Calculated properties

formula	case	method	remark	result
a bilayer of SnSSe (S-Sn-Se from the bottom) on ZrSe2 midway between AbC AbC and AbC BcA stacking	sites lettered from the bottom, anions in capitals, strained to a common lattice	HSE06-D3(BJ) on r²SCAN+rVV10 geometries	not checked against measurements; sensitive to the layer spacing, which this method didn't relax	energy relative to AbC AbC stacking 42.03 meV per unit cell
parallel bilayer of CdI2-type CaBr2 midway between AbC AbC and AbC BcA stacking	stacking written from the bottom layer up, anion sites capitalized	optB86b-vdW	not checked against measurements; sensitive to the choice of valence shells	energy relative to AbC AbC stacking 14.85 meV per unit cell; interlayer spacing between the facing atomic planes 3.273 Å
a parallel bilayer of GeI2 with its upper layer shifted 1/6 of the cell's long diagonal from AbC CaB stacking	sites lettered from the bottom, anions in capitals, AbC AbC is at 1/3	r²SCAN+rVV10	not checked against measurements	energy relative to AbC AbC stacking 46.31 meV per unit cell; interlayer spacing between the facing atomic planes 3.841 Å
parallel bilayer of CdI2-type ZnBr2 on ZrS2 with its upper layer shifted 7/12 of the cell's long diagonal from AbC CaB stacking	bottom-up stacking notation with anions in capitals, lattice-matched by strain, the AbC AbC registry lies at 1/3	r²SCAN+rVV10	not checked against measurements	energy relative to AbC AbC stacking 13.87 meV per unit cell; interlayer spacing between the facing atomic planes 3.258 Å; electrostatic potential step (vacuum above minus below) 65.9 mV
AbC CaB-stacked PtSSe on PtSe$_{2}$, with PtSSe ordered S-Pt-Se from the bottom	stacking order: bottom → top, anions: uppercase, in-plane lattices: strained to match	rev-vdW-DF2	not checked against measurements; sensitive to the choice of valence shells	energy relative to AbC AbC stacking 156.86 meV per unit cell; interlayer spacing between the facing atomic planes 3.614 Å
a bilayer of PtSSe (Se-Pt-S from the bottom) on ZrS2 in AbC CaB stacking	sites lettered from the bottom, anions in capitals, strained to a common lattice	HSE06-D3(BJ) on r²SCAN+rVV10 geometries	not checked against measurements; sensitive to the layer spacing, which this method didn't relax	energy relative to AbC AbC stacking 144.65 meV per unit cell
a bilayer of SnSSe (Se-Sn-S from the bottom) on PtSe2 midway between AbC AbC and AbC BcA stacking	sites lettered from the bottom, anions in capitals, strained to a common lattice	optB86b-vdW	not checked against measurements; sensitive to the choice of valence shells	energy relative to AbC AbC stacking 21.84 meV per unit cell; interlayer spacing between the facing atomic planes 3.035 Å
ZrSSe/SnS$_{2}$ heterobilayer (ZrSSe on top, S-Zr-Se from the bottom) with the top layer slid 7/12 of the long cell diagonal from AbC CaB stacking	bottom-up stacking notation with anions in capitals, lattice-matched by strain, the AbC AbC registry lies at 1/3	r²SCAN+rVV10	not checked against measurements	energy relative to AbC AbC stacking 19.67 meV per unit cell; interlayer spacing between the facing atomic planes 3.150 Å; electrostatic potential step (vacuum above minus below) -18.1 mV
PtSSe-on-PtS$_{2}$ bilayer, AbC BcA stacked, with the PtSSe layer ordered S-Pt-Se upward	stacking order: bottom → top, anions: uppercase, in-plane lattices: strained to match	DFT (LDA)	not checked against measurements	energy relative to AbC AbC stacking 127.26 meV per unit cell; interlayer spacing between the facing atomic planes 2.875 Å; electrostatic potential step (vacuum above minus below) 662.6 mV; interlayer shear mode of rigid layers 12.3 cm-1; interlayer breathing mode of rigid layers 31.0 cm-1